At the DFT-LDA level, the (11-20) surface of InGaAsSb in R3m (4.3 Å film) shows a mean nearest-neighbor separation of 2.500 Å, a vertical distance between the film's topmost and bottommost nuclei of 3.123 Å and a minimum atomic pair distance r_min of 2.382 Å.
According to DFT (PBEsol), the (0001) surface of beta-Sn3N4 in P63/m (6.9 Å film) has a mean nearest-neighbor separation of 2.062 Å, a vertical distance between the film's topmost and bottommost nuclei of 7.337 Å and a minimum atomic pair distance r_min of 2.046 Å.
According to DFT (PBE), the (001) facet of MgTiN2 in Pnma (t_film = 10.7 Å) has a mean nearest-neighbor separation of 1.963 Å, a vertical distance between the film's topmost and bottommost nuclei of 8.987 Å and a minimum atomic pair distance r_min of 1.814 Å.
According to DFT (PBE), a (001) thin film of nickel monosilicide (≈11 Å thick, Si → Ge substitution at the outermost Si sites) has a mean nearest-neighbor separation of 2.294 Å, a separation of the outermost nuclei along the surface normal of 10.56 Å and a separation between a replacement atom and the closest atom in the rest of the thin film of 2.397 Å.
According to DFT (PBE), the (0001) facet of TiGe in P63/mmc (t_film = 12.7 Å) has a mean nearest-neighbor separation of 2.527 Å, a vertical distance between the film's topmost and bottommost nuclei of 10.33 Å and a minimum atomic pair distance r_min of 2.477 Å.
According to DFT (PBEsol), the (100) facet of GaAl2As3 in Imm2 (t_film = 4.0 Å) has a mean nearest-neighbor separation of 2.403 Å, a vertical distance between the film's topmost and bottommost nuclei of 2.506 Å and a minimum atomic pair distance r_min of 2.403 Å.
At the DFT (PBE) level, the (010) facet of brookite (titanium dioxide) (t_film = 4.6 Å) shows a mean nearest-neighbor separation of 1.829 Å, a vertical distance between the film's topmost and bottommost nuclei of 3.968 Å and a minimum atomic pair distance r_min of 1.815 Å.
At the DFT (PBEsol) level, the (110) facet of CoTi in Pm-3m (t_film = 6.2 Å) (remark: doubtful) shows a mean nearest-neighbor separation of 2.461 Å, a vertical distance between the film's topmost and bottommost nuclei of 4.282 Å and a minimum atomic pair distance r_min of 2.374 Å.
According to PBE+D3(BJ), a nanosheet of TlGaSeTe in R3m (2-layer) has a mean nearest-neighbor separation of 2.663 Å, a separation of the outermost nuclei along the surface normal of 13.56 Å and a mean layer spacing of 8.245 Å.
According to DFT (PBEsol), the (0001) facet of hexagonal gadolinium oxide (t_film = 5.8 Å) has a mean nearest-neighbor separation of 2.303 Å, a vertical distance between the film's topmost and bottommost nuclei of 4.172 Å and a minimum atomic pair distance r_min of 2.232 Å.
At the r2SCAN meta-GGA level, the (11-20) surface of AlCu in P-6m2 (6.9 Å film) shows a mean nearest-neighbor separation of 2.480 Å, a vertical distance between the film's topmost and bottommost nuclei of 5.560 Å and a minimum atomic pair distance r_min of 2.456 Å.
According to DFT (PBE), the (010) facet of CdHgZnS3 in Cm (t_film = 4.1 Å) has a mean nearest-neighbor separation of 2.351 Å, a vertical distance between the film's topmost and bottommost nuclei of 2.420 Å and a minimum atomic pair distance r_min of 2.268 Å.
At the DFT (PBEsol) level, the (110) facet of ordered In0.5Al0.5N in I-42d (t_film = 10.0 Å) shows a mean nearest-neighbor separation of 1.922 Å, a vertical distance between the film's topmost and bottommost nuclei of 8.662 Å and a minimum atomic pair distance r_min of 1.799 Å.
According to DFT (PBEsol), the (010) facet of ordered Ga0.5Al0.5BN2 in Cm (t_film = 4.2 Å) has a mean nearest-neighbor separation of 1.573 Å, a vertical distance between the film's topmost and bottommost nuclei of 3.081 Å and a minimum atomic pair distance r_min of 1.443 Å.
According to DFT (PBEsol), the (010) facet of TaW3Ag in Cm (t_film = 6.8 Å) has a mean nearest-neighbor separation of 2.665 Å, a vertical distance between the film's topmost and bottommost nuclei of 4.681 Å and a minimum atomic pair distance r_min of 2.619 Å.
At the DFT (PBEsol) level, the (11-20) surface of CoCu in P-6m2 (3.7 Å film) shows a mean nearest-neighbor separation of 2.313 Å, a vertical distance between the film's topmost and bottommost nuclei of 2.427 Å and a minimum atomic pair distance r_min of 2.128 Å.
According to DFT (PBEsol), the (11-20) facet of NbGaC2 in P-3m1 (t_film = 8.8 Å) has a mean nearest-neighbor separation of 2.013 Å, a vertical distance between the film's topmost and bottommost nuclei of 7.150 Å and a minimum atomic pair distance r_min of 1.965 Å.
At the DFT (PBEsol) level, the (100) facet of ZrTa2C3 in P21/m (t_film = 11.1 Å) shows a mean nearest-neighbor separation of 2.154 Å, a vertical distance between the film's topmost and bottommost nuclei of 9.840 Å and a minimum atomic pair distance r_min of 2.065 Å.
At the DFT (PBE) level, the (100) facet of ordered Al0.5Ga0.5As in P-4m2 (t_film = 18.3 Å) shows a mean nearest-neighbor separation of 2.478 Å, a vertical distance between the film's topmost and bottommost nuclei of 16.77 Å and a minimum atomic pair distance r_min of 2.446 Å.
At the PBE+D3(BJ) level, a nanosheet of Hf2VSe6 in C2/m (2-layer) shows a mean nearest-neighbor separation of 2.584 Å, a separation of the outermost nuclei along the surface normal of 9.320 Å and a mean layer spacing of 6.031 Å.
According to DFT (PBE), the (10-10) facet of mercury sulfide in P63mc (t_film = 3.7 Å) has a mean nearest-neighbor separation of 2.492 Å, a vertical distance between the film's topmost and bottommost nuclei of 2.287 Å and a minimum atomic pair distance r_min of 2.490 Å.
At the DFT (PBE) level, the (100) facet of YScInN3 in Imm2 (t_film = 10.0 Å) shows a mean nearest-neighbor separation of 2.171 Å, a vertical distance between the film's topmost and bottommost nuclei of 8.446 Å and a minimum atomic pair distance r_min of 2.052 Å.
At the DFT (PBE) level, a (001) thin film of germanium dioxide (≈9 Å thick, O → Te substitution at the outermost O sites) shows a mean nearest-neighbor separation of 2.132 Å, a separation of the outermost nuclei along the surface normal of 16.34 Å and a separation between a replacement atom and the closest atom in the rest of the thin film of 3.987 Å.
According to rVV10, a nanosheet of BiInI2Br4 in P1 (2-layer) has a mean nearest-neighbor separation of 2.833 Å, a separation of the outermost nuclei along the surface normal of 10.21 Å and a mean layer spacing of 6.532 Å.
According to DFT (PBEsol), the (100) surface of V2SeS in Pmmn (8.0 Å film) has a mean nearest-neighbor separation of 2.289 Å, a vertical distance between the film's topmost and bottommost nuclei of 7.002 Å and a minimum atomic pair distance r_min of 2.173 Å.
At the r2SCAN+D3(BJ) level, a nanosheet of α-silver(II) fluoride (1 ML) shows a mean nearest-neighbor separation of 2.085 Å, a separation of the outermost nuclei along the surface normal of 1.827 Å, a cell parameter a of 3.775 Å and a unit-cell parameter b of 5.935 Å.
At the DFT (PBE) level, the (010) facet of beta-tungsten diphosphide (t_film = 5.6 Å) shows a mean nearest-neighbor separation of 2.319 Å, a vertical distance between the film's topmost and bottommost nuclei of 4.610 Å and a minimum atomic pair distance r_min of 2.240 Å.
At the DFT (PBEsol) level, the (100) facet of ordered Cd0.5Hg0.5Te in Pmn21 (t_film = 6.9 Å) shows a mean nearest-neighbor separation of 2.770 Å, a vertical distance between the film's topmost and bottommost nuclei of 4.971 Å and a minimum atomic pair distance r_min of 2.748 Å.
According to DFT (PBEsol), the (11-20) facet of wurtzite magnesium telluride (t_film = 6.8 Å) has a mean nearest-neighbor separation of 2.739 Å, a vertical distance between the film's topmost and bottommost nuclei of 4.907 Å and a minimum atomic pair distance r_min of 2.717 Å.
At the r2SCAN meta-GGA level, the (010) surface of monoclinic KO3Cl in P21/m (8.4 Å film) shows a mean nearest-neighbor separation of 1.732 Å, a vertical distance between the film's topmost and bottommost nuclei of 7.776 Å and a minimum atomic pair distance r_min of 1.477 Å.
According to DFT (PBE), the (100) facet of InGa2As3 in I-4m2 (t_film = 10.4 Å) has a mean nearest-neighbor separation of 2.522 Å, a vertical distance between the film's topmost and bottommost nuclei of 9.002 Å and a minimum atomic pair distance r_min of 2.461 Å.
At the DFT (PBEsol) level, the (110) facet of L10 NiPt (t_film = 7.6 Å) shows a mean nearest-neighbor separation of 2.557 Å, a vertical distance between the film's topmost and bottommost nuclei of 5.622 Å and a minimum atomic pair distance r_min of 2.541 Å.